Computed values

r²SCAN+U predicts that a (10-14) slab of AlCr7O12 [R3, no. 146] has a surface energy of 1.68 J/m2.
r²SCAN gives a (112) slab of PbSn2 [C2/m, no. 12] a surface energy of 0.54 J/m2.
r²SCAN predicts that the (01-12) surface of NaMn3AlO8 [R-3m] has a surface energy of 1.12 J/m2.
r²SCAN predicts that a (110) slab of B2AsP [I-42d, no. 122] has a surface energy of 1.83 J/m2.
r²SCAN gives the (331) surface of fluorite-type PtAl2 [Fm-3m] a surface energy of 1.49 J/m2.
r²SCAN+rVV10 predicts that the (112) surface of CuN3 [I41/amd] (remark: perhaps lowered by a distortion) has a surface energy of 0.30 J/m2.
r²SCAN gives a (21-2) slab of V3MnC2 [Pc, no. 7] a surface energy of 2.73 J/m2.
r²SCAN predicts that a (310) slab of LiCoCr4S8 [F-43m, no. 216] has a surface energy of 0.77 J/m2.
r²SCAN predicts that the (01-18) surface of NaLiSn2 [R-3m] (remark: perhaps lowered by a distortion) has a surface energy of 0.36 J/m2.
r²SCAN gives a (11-1) slab of Ba2SrIrO6 [C2/m, no. 12] a surface energy of 0.98 J/m2.
r²SCAN gives a (211) slab of TiMn4Co8Si3 [Pm-3m, no. 221] a surface energy of 2.68 J/m2.
r²SCAN predicts that a (20-1) slab of V6SiC3 [P2_1/m, no. 11] has a surface energy of 2.32 J/m2.
r²SCAN predicts that a (112) slab of Ti6Fe24AlSi17 [Immm, no. 71] (spin polarization neglected) has a surface energy of 2.97 J/m2.
r²SCAN gives a (111) slab of Co3Ni4Pt [Pmmm, no. 47] a surface energy of 2.29 J/m2.
r²SCAN gives the (210) surface of MoMn [Pm-3m] a surface energy of 2.35 J/m2.
r²SCAN gives a (112) slab of tetragonal SiS2 [I-42d, no. 122] a surface energy of 0.66 J/m2.
r²SCAN predicts that a (01-12) slab of ScAl3O6 [R3, no. 146] has a surface energy of 1.69 J/m2.
r²SCAN gives a (130) slab of VCr2C [Cmcm, no. 63] (spin polarization neglected) a surface energy of 3.14 J/m2.
r²SCAN+rVV10 predicts that a (31-4) slab of Na4CdO3 [Cc, no. 9] (remark: may be polar) has a surface energy of 0.70 J/m2.
r²SCAN predicts that a (11-20) slab of Be3SiS5 [P6_3mc, no. 186] (remark: perhaps lowered by a distortion) has a surface energy of 0.19 J/m2.
r²SCAN gives a (221) slab of HfZn3 [Fm-3m, no. 225] a surface energy of 1.13 J/m2.
r²SCAN gives a (112) slab of Cu2Fe3CrO8 [P222_1, no. 17] (remark: may be polar) a surface energy of 1.35 J/m2.
r²SCAN+rVV10 predicts that a (100) slab of Cr3Mn2 [I4/mmm, no. 139] has a surface energy of 2.21 J/m2.
r²SCAN predicts that a (10-14) slab of corundum-type Co2O3 (spin polarization neglected) has a surface energy of 2.49 J/m2.